PBEsol predicts that a neutral Au monovacancy in Rh2AuIn (space group P4/mmm, No. 123) (calculated in a cell of 32 atoms) has a DOS within ~0.4 eV of EF of 0.885 states/eV per atom.
vdW-DF3-opt1 predicts that a (100) slab of aluminum orthoarsenate (space group Cmmm, No. 65) (15.0 Å thick film) has an electron work function of 7.8 eV.